| compound | symmetry | case | measured | functional | remark | result |
|---|---|---|---|---|---|---|
| monoclinic Zn16Se15Br | Cm | - | - | r2SCANh | - | theoretical E_gap 0.0 eV |
| tetragonal cobalt nickel germanide Co4Ni15Ge | P4/mmm | S interstitial (S_i) | - | r2SCAN meta-GGA | - | binding energy Eb of one inserted S atom -1.99 eV; ΔV on adding one S atom 17.7 Å³; total magnetic moment of the cell with one extra S atom relative to the pristine cell -2.24 μ_B |
| tetragonal praseodymium manganese oxide PrMnO4 | I41/amd | - | - | r2SCAN meta-GGA | - | crystallographic density Dx 4.94 g/cc; signed distance to the hull of all other phases (positive above) -42 meV atom⁻¹ |
| spinel Na2MoO4 | - | - | - | r2SCAN+rVV10 | - | splitting between the lowest and next conduction bands at the conduction band minimum 0.14 eV; smallest separation ΔE_min to the next band for near-edge hole states 0.00 eV; lowest hole effective mass in any crystal direction 7.88 m₀; maximum eigenvalue of the hole effective-mass tensor 7.88 m₀; depth of the highest opposite-spin valence state below the valence band maximum 0.00 eV; splitting between the top two valence bands at the VBM 0.00 eV |
| rhombohedral sodium lead bromide Na2Pb3Br8 | R-3m | - | - | r2SCAN+rVV10 | - | mean atomic volume 35 Å3/atom |
| VMo31O48 | R3 | - | - | r2SCAN+U | - | formation energy per atom -1.9 eV/atom |
| orthorhombic lithium magnesium chloride Li2MgCl4 | Imma | - | - | evGW0 from r2SCAN | - | lowest direct quasiparticle bandgap at the evGW₀ level 9.17 eV |
| monoclinic calcium yttrium niobium oxide Ca2YNbO6 | P21/c | (11-1) slab | - | r2SCAN meta-GGA | - | surface energy 1.2 J m⁻² |
| tetragonal silver zinc indium sulfide AgZn2InS4 | I-4 | - | Ag0.5In0.5ZnS2 (alloy): optical gap 1.95 eV (solid solution of ZnS and AgInS2) | HSE06 hybrid DFT | - | theoretical E_gap 2.1 eV |
| hexagonal yttrium silicide YSi2 | P6/mmm | - | YSi2 (phase not stated): band gap 0 eV (metallic, no gap) | r2SCAN meta-GGA | - | theoretical E_gap 0.0 eV |
| orthorhombic SrAg2GeS4 | I222 | - | - | evGW0 from r2SCAN | - | lowest direct quasiparticle bandgap at the evGW₀ level 2.09 eV |
| orthorhombic CaTiO3 | Pnma | (100) surface | - | r2SCAN+rVV10 | about 0.3 eV less on a face of like energy | EA (semi-local DFT) 4.05 eV; ionisation potential from a semi-local functional 6.88 eV |
| tetragonal rhodium tungsten oxide Rh2WO6 | P42/mnm | F interstitial (F_i) | - | r2SCAN meta-GGA | - | binding energy Eb of one inserted F atom -0.80 eV; ΔV on adding one F atom 0.2 Å³; total magnetic moment of the cell with one extra F atom relative to the pristine cell 0.00 μ_B |
| monoclinic lanthanum gallium oxide La4Ga2O9 | P21/c | - | - | HSE06 hybrid DFT | - | theoretical smallest valence-to-conduction band separation at the same k-point 5.33 eV |
| monoclinic zirconium tantalum silicide Zr2Ta3Si4 | P21/c | (100) slab | - | RPBE | on (100), next to Ta | dissociation barrier of adsorbed H2 (RPBE) 0.03 eV |
| Co2PtNb4Se12 | C2/m | (40-1) surface, no spin | - | r2SCAN+rVV10 | - | surface energy 0.3 J m⁻² |
| monoclinic TlBiP2S6 | P21 | - | - | r2SCAN+rVV10 | - | B0 26 GPa |
| ScRhTe | F-43m | (110) surface | - | r2SCAN+rVV10 | - | surface energy 1.3 J m⁻² |
| orthorhombic Sc-Pd-Sn compound ScPd2Sn2 | Pmmn | - | - | r2SCAN meta-GGA | - | G-modulus 32 GPa; elastic modulus (E) 88 GPa |
| monoclinic indium gallium tin telluride InGaSnTe | Cc | (010) slab | - | r2SCAN meta-GGA | on (010), next to In and Sn | Ea(H2(g) dissociative adsorption, r2SCAN) 0.82 eV; r2SCAN TS energy for H2 dissociation relative to the gas-phase molecule and clean surface 0.82 eV; adsorption energy ΔE_ads of H2 dissociated into neighboring fragments, calculated with r2SCAN -0.08 eV |
| orthorhombic magnesium ruthenium oxide MgRuO4 | Cmcm | - | - | r2SCAN meta-GGA | - | maximum local moment m_max 0.76 μ_B; saturation magnetisation μ_0M_s 0.00 T; min(E_non-FM) − EFM -12 meV per magnetic atom |
| orthorhombic silver bismuth oxide Ag4Bi2O5 | Pnna | - | - | HSE06 hybrid DFT | - | theoretical E_gap 2.8 eV |
| MnGaGe | P4/nmm | - | - | r2SCAN+rVV10 | - | G-modulus 55 GPa; elastic modulus (E) 132 GPa |
| orthorhombic Sm-Rh-Cu compound Sm2Rh2Cu | Immm | - | - | r2SCAN+rVV10 | - | mean atomic volume 20 Å3/atom |